DFT results

Dissolved Re in AlRh (Pm3̄m, No. 221) (element-rich limits at μi = μi(pure element) or where a vacancy formation energy reaches zero, other compounds neglected) was studied in r2SCAN meta-GGA (remark: this method missed its lab check), where its Rh-rich equilibrium activation enthalpy of diffusion via V_Rh, with its most stable site as the zero of energy equals 6.49 eV, its activation energy for Al-vacancy-mediated diffusion at equilibrium under Rh-rich conditions, referenced to the most stable site equals 4.02 eV, its activation energy for Rh-vacancy-mediated diffusion at equilibrium under Al-rich conditions, referenced to the most stable site equals 4.71 eV and its Al-rich equilibrium activation enthalpy of diffusion via V_Al, with its most stable site as the zero of energy equals 9.37 eV.